Simulation summary

* Co (Fm-3m), C-C pair (interstitial C), 108-site supercell: PBEsol on rescaled r2SCAN geometries (remark: not checked against measurements) maximum binding energy among the configurations examined (attraction positive) -0.041 eV
* Ru (P63/mmc), Cl-N complex (off-center substitutional Cl at the Ru site, interstitial N), supercell of 96 sites, pair distance 4.41 Å, 1 shared host neighbour, Cl with 4 and N with 5 neighbouring Ru: RPBE on rescaled r2SCAN geometries (remark: not checked against measurements; may include binding to the vacancy beside Cl; the interaction reaches far, so further shells and periodic images may matter; may not be converged with the k-mesh) binding energy Eb (positive values indicate an attractive interaction) 0.050 eV
* Al (Fm-3m), pair formed by an off-center S_Al substitutional defect and an interstitial H atom, supercell of 108 sites, pair distance 4.40 Å, 1 shared host neighbour, H with 4 and S with 4 neighbouring Al: PBEsol on rescaled r2SCAN geometries (remark: not checked against measurements; may include binding to the vacancy beside S) binding energy Eb (positive values indicate an attractive interaction) 0.021 eV
* one Cd atom on free-standing monolayer GaS with one S vacancy in the upper face: rev-vdW-DF2 on r2SCAN+rVV10 geometries (remark: the same calculation in r2SCAN+rVV10 missed its lab check; a lower state that displaces an atom of the sheet isn't counted) E_ads at the most favorable site, referenced to the isolated atom, positive for binding 0.23 eV, relative energy of the deepest site (zero: adatom on pristine sheet) -0.11 eV
* single V atom on unsupported 1H-phase WSe2 monolayer with one substitutional O at an upper-face Se site: HSE06+rVV10 on r2SCAN+rVV10 geometries (remark: the same calculation in r2SCAN+rVV10 missed its lab check; a lower state that displaces an atom of the sheet isn't counted) E_ads at the most favorable site, referenced to the isolated atom, positive for binding 1.99 eV, relative energy of the deepest site (zero: adatom on pristine sheet) -0.78 eV
* Cu (Fm-3m), interstitial H paired with Ni substituting for Cu, 108-site supercell, pair separation 3.14 Å, 3 common host neighbors, H coordinated by 6 Cu: RPBE on rescaled r2SCAN geometries (remark: not checked against measurements) binding energy Eb (positive values indicate an attractive interaction) -0.022 eV
* Rh (Fm-3m), interstitial-interstitial C–H complex, supercell: 108 sites, separation: 2.77 Å, shared host neighbors: 2, Rh neighbors: 6 for C, 6 for H: RPBE on rescaled r2SCAN geometries (remark: not checked against measurements) binding energy Eb (positive values indicate an attractive interaction) -0.020 eV
* Mo (Im-3m), interstitial N paired with Ru substituting for Mo, 108-site supercell, pair separation 3.55 Å, 2 common host neighbors, N coordinated by 6 Mo: PBEsol on rescaled r2SCAN geometries (remark: not checked against measurements; the interaction reaches far, so further shells and periodic images may matter) binding energy Eb (positive values indicate an attractive interaction) 0.079 eV